First-principles data

1. ZrTe<sub>2</sub>(0001) (P-3m1)/RbAlF<sub>4</sub>(100) (P4/mbm), fit 2: r2SCAN+rVV10 with HSE06 band edges (remark: this method failed a lab check: a barrier's change between two metals on one substrate) n-type SBH 4.95 eV, p-type SBH 4.71 eV
2. Pt(100) (Fm-3m)/BaO<sub>2</sub>(001) (I4/mmm): r2SCAN+rVV10 with HSE06 band edges (remark: this method failed a lab check: a barrier's change between two metals on one substrate) n-type SBH 2.37 eV, p-type SBH 1.48 eV
3. TiSe<sub>2</sub>(0001) (P-3m1)/NaI(100) (Fm-3m): r2SCAN+rVV10 with HSE06 band edges (remark: this method failed a lab check: a barrier's change between two metals on one substrate) n-type SBH 3.82 eV, p-type SBH 0.645 eV
4. Ti<sub>2</sub>AlC(0001) (P6<sub>3</sub>/mmc)/CuGaTe<sub>2</sub>(103) (I-42d): r2SCAN+rVV10 with HSE06 band edges (remark: this method failed a lab check: a barrier's change between two metals on one substrate) n-type SBH 0.580 eV, p-type SBH 0.620 eV
5. a-Al<sub>0.7</sub>Sn<sub>0.3</sub>ON<sub>0.43</sub> deposited on GaN: r2SCAN with hybrid band edges (remark: a learned potential made the glass; this method failed a lab check: barrier for electrons) ΔE<sub>c</sub> (Al0.7Sn0.3ON0.43 relative to GaN) 0.173 eV
6. RuO<sub>2</sub>(110) (P4<sub>2</sub>/mnm)/MgO(100) (Fm-3m): r2SCAN+rVV10 with HSE06 band edges (remark: this method failed a lab check: a barrier's change between two metals on one substrate) n-type SBH 4.60 eV, p-type SBH 2.09 eV
7. WC(11-20) (P-6m2)/CaCd<sub>2</sub>P<sub>2</sub>(10-11) (P-3m1), fit 4: r2SCAN+rVV10 with HSE06 band edges (remark: this method failed a lab check: a barrier's change between two metals on one substrate) n-type SBH 0.841 eV, p-type SBH 0.777 eV
8. Pt(111) (Fm-3m)/SrCaSn(001) (Pnma): r2SCAN+rVV10 with HSE06 band edges (remark: this method failed a lab check: a barrier's change between two metals on one substrate) n-type SBH 0.670 eV, p-type SBH -0.0506 eV
9. Cr on Ga<sub>2</sub>AsP(110): r2SCAN with HSE06 band edges (remark: this method failed a lab check: a barrier's change between two contacts on one III–V crystal; this method failed a lab check: a barrier's change between two nitrides or other such compounds on Si or Ge) n-type SBH 0.755 eV, p-type SBH 1.05 eV
10. Fm-3m TiN(100) on P4/nmm PrOCl(001): r2SCAN+rVV10 with HSE06 band edges (remark: this method failed a lab check: a barrier's change between two metals on one substrate; 4f levels left out) n-type SBH 0.800 eV, p-type SBH 5.09 eV
11. YAs on CdZnTe<sub>2</sub>(110): r2SCAN with HSE06 band edges (remark: this method failed a lab check: a barrier's change between two contacts on one III–V crystal; this method failed a lab check: a barrier's change between two nitrides or other such compounds on Si or Ge) n-type SBH 0.461 eV, p-type SBH 1.02 eV
12. Zr<sub>3</sub>AlN(001) (Cmcm)/Cu<sub>2</sub>ZnSiTe<sub>4</sub>(001) (I-42m): r2SCAN+rVV10 with HSE06 band edges (remark: this method failed a lab check: a barrier's change between two metals on one substrate) n-type SBH 0.635 eV, p-type SBH 0.243 eV
13. Fm-3m Pt(111) on Pnma Ca2Sn(100): r2SCAN+rVV10 with HSE06 band edges (remark: this method failed a lab check: a barrier's change between two metals on one substrate) n-type SBH 0.269 eV, p-type SBH 0.111 eV
14. Ag(001) on Hf-ended SrHfO3(010) (orthorhombic perovskite structure): r2SCAN+rVV10 with HSE06 band edges n-type SBH 2.56 eV
15. Pt(100) (Fm-3m)/CaS(100) (Fm-3m): r2SCAN+rVV10 with HSE06 band edges (remark: this method failed a lab check: a barrier's change between two metals on one substrate) n-type SBH 1.38 eV, p-type SBH 2.02 eV
16. Ti<sub>2</sub>N(210) (P4<sub>2</sub>/mnm)/ZnS(110) (F-43m): r2SCAN+rVV10 with HSE06 band edges (remark: this method failed a lab check: a barrier's change between two metals on one substrate) n-type SBH 1.42 eV, p-type SBH 1.98 eV
17. Imm2 Cu2SnTe3(010) on R3m GeTe(11-20): r2SCAN+rVV10 with HSE06 band edges (remark: this method failed a lab check: a barrier's change between two metals on one substrate) n-type SBH 0.683 eV
18. Pm-3m Pd3Sn(100) on P-43m Cu3NbS4(100): r2SCAN+rVV10 with HSE06 band edges (remark: this method failed a lab check: a barrier's change between two metals on one substrate) n-type SBH 0.873 eV, p-type SBH 1.71 eV
19. a-Hf<sub>0.5</sub>Sn<sub>0.5</sub>O<sub>1.22</sub>N<sub>0.52</sub> deposited on GaN: r2SCAN with hybrid band edges (remark: a learned potential made the glass; this method failed a lab check: barrier for electrons) ΔE<sub>c</sub> (Hf<sub>0.5</sub>Sn<sub>0.5</sub>O<sub>1.22</sub>N<sub>0.52</sub> relative to GaN) -0.263 eV
20. MoSi<sub>2</sub>N<sub>4</sub> monolayer on a Co(10-10) electrode: r2SCAN+rVV10 with HSE06 band edges (remark: this method failed a lab check: a barrier's change between two contacts, against spectra) n-type SBH 0.0532 eV, p-type SBH 2.32 eV
21. monolayer phosphorene on Ag(111): r2SCAN+rVV10 with HSE06 band edges (remark: this method failed a lab check: a barrier's change between two contacts, against spectra) n-type SBH 0.445 eV, p-type SBH 1.07 eV
22. IrGe on Ge(110): r2SCAN with HSE06 band edges n-type SBH 0.696 eV, p-type SBH -0.0434 eV
23. Ti<sub>2</sub>InN(0001) (P6<sub>3</sub>/mmc)/BAs(110) (F-43m): r2SCAN+rVV10 with HSE06 band edges (remark: this method failed a lab check: a barrier's change between two metals on one substrate) n-type SBH 1.12 eV, p-type SBH 0.637 eV
24. PtTe<sub>2</sub>(0001) (P-3m1)/MgF<sub>2</sub>(101) (P4<sub>2</sub>/mnm): r2SCAN+rVV10 with HSE06 band edges (remark: this method failed a lab check: a barrier's change between two metals on one substrate) n-type SBH 3.79 eV, p-type SBH 5.84 eV
25. YVO<sub>4</sub>(100)/Sb(0001) interface: r2SCAN+rVV10 with HSE06 band edges n-type SBH 0.294 eV
26. TaSb<sub>2</sub>(10-1) (C2/m)/Ca<sub>4</sub>As<sub>2</sub>O(001) (I4/mmm): r2SCAN+rVV10 with HSE06 band edges (remark: this method failed a lab check: a barrier's change between two metals on one substrate) n-type SBH 1.13 eV, p-type SBH 0.732 eV
27. Cu(100) (Fm-3m)/BiVO<sub>4</sub>(010) (C2/c): r2SCAN+rVV10 with HSE06 band edges (remark: this method failed a lab check: a barrier's change between two metals on one substrate) n-type SBH 0.310 eV, p-type SBH 2.83 eV
28. YSi on AlSb(001): r2SCAN with HSE06 band edges (remark: this method failed a lab check: a barrier's change between two contacts on one III–V crystal; this method failed a lab check: a barrier's change between two nitrides or other such compounds on Si or Ge) n-type SBH 0.952 eV, p-type SBH 0.619 eV
29. Yb(111) (Fm-3m)/BP(111)B (F-43m): r2SCAN+rVV10 with HSE06 band edges (remark: this method failed a lab check: a barrier's change between two metals on one substrate) n-type SBH 0.448 eV, p-type SBH 1.50 eV
30. AuSn(0001) (P6<sub>3</sub>/mmc)/Sr<sub>3</sub>GaN<sub>3</sub>(0001) (P6<sub>3</sub>/m): r2SCAN+rVV10 with HSE06 band edges (remark: this method failed a lab check: a barrier's change between two metals on one substrate) n-type SBH -0.263 eV, p-type SBH 1.68 eV
31. TaAs(101) (I4<sub>1</sub>md)/SiSe<sub>2</sub>(010) (Ibam): r2SCAN+rVV10 with HSE06 band edges (remark: this method failed a lab check: a barrier's change between two metals on one substrate) n-type SBH 0.565 eV, p-type SBH 2.09 eV
32. P4/mmm TiAl(001) on R-3m AgInO2(01-12): r2SCAN+rVV10 with HSE06 band edges (remark: this method failed a lab check: a barrier's change between two metals on one substrate) n-type SBH -0.508 eV, p-type SBH 2.13 eV